Calculated properties

compound & space group & system & functional & remark & surface energy [J/m2] \\
\hline
TiTa2Nb2Ni14Te & I-4m2, #119 & (001) face, spin polarization neglected & r2SCAN & - & 0.06 \\
WTeSe & P31c, #159 & (10-12) face & r2SCAN+rVV10 & perhaps lowered by a distortion & 0.78 \\